DFT results

crystal, space group, case, functional, γ_surf [J/m²]
ScAgGa, P63/mmc, "(11-20) surface, 4.4 Å film", GGA-PBEsol, 1.37
Ti4FeRh, P4/mmm, "(110) surface, 6.4 Å film", r2SCAN+rVV10, 2.49